{"compound": "CaCuBO3", "space_group": "P2_1/m", "method": "r²SCAN+rVV10", "net magnetic moment [μB per atom]": 0.00}
{"compound": "BiMgO2Br", "space_group": "Cmcm", "method": "HSE06", "remark": "without LO-TO splitting", "highest zone-center phonon frequency [cm⁻¹]": 602}
{"compound": "ThGeSb", "space_group": "P4/nmm", "method": "r2SCAN", "root-mean-square Fermi velocity [10⁵ m/s]": 6.72, "ratio of the highest to the lowest plasma frequency": 2.50}
{"compound": "BaCu2As4 (barium copper arsenide)", "space_group": "I4/mmm", "method": "r2SCAN", "net magnetic moment [μB per atom]": 0.00}
{"compound": "ThOsBN", "space_group": "P4/nmm", "method": "PBEsol, quasi-harmonic to first order", "mean linear thermal expansion at 300 K by PBEsol [10⁻⁶/K]": 5.7, "mean linear thermal expansion from 300 to 1000 K by PBEsol [10⁻⁶/K]": 6.6, "mean Grüneisen parameter at 300 K by PBEsol": 1.67, "thermal pressure coefficient at 300 K by PBEsol [MPa/K]": 4.12}
{"compound": "Ba-Mg-Bi compound BaMg2Bi2", "space_group": "P-3m1", "method": "r2SCAN", "net magnetic moment [μB per atom]": 0.00}
{"compound": "Ag2MnZrS4 (silver manganese zirconium sulfide)", "space_group": "Pm", "method": "r²SCAN+rVV10", "net magnetic moment [μB per atom]": 0.00}
{"compound": "Sc3CdN (scandium cadmium nitride)", "space_group": "Pm-3m", "method": "PBEsol", "formation energy [eV per atom]": -1.08}
{"compound": "B2SeS", "space_group": "P3m1", "method": "r2SCAN", "net magnetic moment [μB per atom]": 0.00}
{"compound": "LuIr2BeB (lutetium iridium beryllium boride)", "space_group": "Cmcm", "method": "r2SCAN", "theoretical band gap [eV]": 0.00}
{"compound": "Li-Zn-Ga compound Li2ZnGa", "space_group": "P6_3/mmc", "method": "r²SCAN+rVV10, for the best-conducting or the mean polarisation", "remark": "above a zero of ε1 at 2.69 eV that is too damped to count", "energy of the lowest plasmon for the best-conducting or the mean polarisation [eV]": 12.37}
{"compound": "NaSr2SbO", "space_group": "Pmma", "method": "G0W0 with spin-orbit coupling", "theoretical band gap [eV]": 2.11}
{"compound": "TlAuTe2", "space_group": "P4/mbm", "method": "r²SCAN+rVV10", "net magnetic moment [μB per atom]": 0.00}
{"compound": "Sr-Rh-Pb compound SrRhPb3", "space_group": "I4mm", "method": "PBEsol", "volume [Å³ per atom]": 27.8}
{"compound": "Sb2As2S5I2", "space_group": "C2", "method": "an optimally tuned hybrid with spin-orbit coupling", "theoretical band gap [eV]": 2.52}
{"compound": "SrP3", "space_group": "C2/m", "method": "r2SCAN", "highest vibration at Γ, without the longitudinal shift [cm⁻¹]": 441, "lowest optical vibration [cm⁻¹]": 67, "frequency of Sr in step with its own copies [cm⁻¹]": 117}